Calculations on the (010) face of InGa3N2Sb2 (Cm, No. 8) (7.6 Å film) with r2SCAN yield a mean distance to the nearest neighbour of 2.124 Å, a distance between the film's outermost nuclei of 7.130 Å and a shortest distance between two atoms of 1.860 Å. Calculations on a carbon-for-nitrogen substitution (site 5 of 8) in HfW3Mo4N8 (Pm, No. 6) (6.25% C) with TM (remark: doubtful: the cells may differ in a second way, such as a distortion that only some of them made, so their differences needn't come from the stated change) yield a density of states within about 0.4 eV of the Fermi level of 0.370 states/eV per atom. Calculations on an indium-for-hafnium substitution (15-fold site) in Hf5Si3 (P63/mcm, No. 193) (1 in 20) with r2SCAN yield a substitution energy of 2.16 eV. With r2SCAN, we obtain for the (001) face of Ru2O5 (C2/m, No. 12) (9.7 Å film) a surface energy of 0.76 J/m2. Calculations on perovskite LaNiO3 (R-3c, No. 167) with HSE06 (remark: doubtful) yield a density of states within about 0.4 eV of the Fermi level of 0.088 states/eV per atom and a largest spin moment on one atom of 1.212 μB. With SCAN, we obtain for the (111) face of antifluorite dimagnesium carbide (18.8 Å film) an electron affinity of 1.97 eV. Calculations on a gallium-for-aluminum substitution in Sr3HfAl2O9 (P-3m1, No. 164) (16.7% Ga) with r2SCAN yield a lattice constant a of 5.529 Å, a lattice constant c of 6.804 Å, a mean distance from the doped site to its 6 nearest neighbours of 1.961 Å and a change in volume per atom of 0.946 %. Calculations on a neutral missing aluminum atom in Al2AsSb (R-3m, No. 166) (28-atom cell, from the pure elements) with LDA (remark: doubtful: it includes the strain energy of another functional's geometry) yield a defect formation energy of 0.75 eV.